[HSE06 on r2SCAN geometries] amorphous phase of In-Ga-Zn-O with 1:3:6 cation stoichiometry, O atom (bonded to 4 Zn at 1.94 to 2.05 Å), defect-free, melt-quenched sample 7 (remark: such values missed their lab check; a learned potential made the glass): ¹⁷O C_Q = -1.81 MHz
[r2SCAN] amorphous Ga-Zn oxide (Ga:Zn = 1:2), O atom (bonded to 4 Zn at 1.95 to 2.01 Å), defect-free, quenched sample 5 (remark: such values missed their lab check; a learned potential made the glass): ¹⁷O C_Q = 1.89 MHz, asymmetry parameter of the nuclear quadrupole interaction = 0.70
[r2SCAN] amorphous In-Zn mixed oxide with a molar In-to-Zn ratio of 2:1, O atom (bonded to 2 In and 1 Zn; 3.05 Å from the defect) at interstitial H (charge -1; as a hydroxyl; nearest metals Zn at 2.4 Å, In at 2.5 Å, Zn at 2.8 Å, Zn at 2.8 Å and Zn at 2.9 Å) (remark: such values missed their lab check; a learned potential made the glass; it may ionize in a larger cell; metals trap two of the electrons, and in HSE06 such forms are almost never as stable as charge +1; includes a lasting rearrangement of the glass): ¹⁷O C_Q = 4.16 MHz, asymmetry parameter of the nuclear quadrupole interaction = 0.08
[r2SCAN] amorphous In-Zn mixed oxide with a molar In-to-Zn ratio of 1:2, O atom (neighbours Zn at 1.92 Å (which has 4 O), In at 2.08 Å (4 O), In at 2.15 Å (5 O), Zn at 2.19 Å (5 O); 3.19 Å from the defect) at interstitial H (charge -1; as H on metal; nearest metals In at 1.8 Å, Zn at 1.9 Å, Zn at 2.1 Å, In at 2.9 Å and In at 2.9 Å) (remark: such values missed their lab check; a learned potential made the glass; usually not the lowest form at this charge; the sign means little, as η is near 1): ¹⁷O C_Q = -1.51 MHz, asymmetry parameter of the nuclear quadrupole interaction = 0.83